Calculated properties

compound & symmetry & functional & cohesive energy [eV/atom] & experiment \\
\hline
NaO (sodium peroxide) & C2/m & AFQMC & 3.142 & - \\
AlAuTe2 & R-3m & AFQMC & 3.257 & - \\
ZnCs2H4 & I4/mmm & AFQMC & 1.895 & - \\
zinc-blende aluminum antimonide & - & AFQMC & 3.481 & cohesive energy 160 kcal/mol, or 3.47 eV per atom (ZnS type, atomization enthalpy at 298 K, thermochemical cycle) \\
CuAu-ordered CuAlSe2 & P-4m2 & AFQMC & 3.905 & - \\
SrAg2S2 & P-3m1 & AFQMC & 3.689 & - \\
BeSe (beryllium selenide) & P4/nmm & AFQMC & 3.909 & BeSe (F-43m): cohesive energy 725 kJ/mol (heats of formation) \\
MgCN2 (magnesium cyanamide) & R-3m & AFQMC & 5.389 & - \\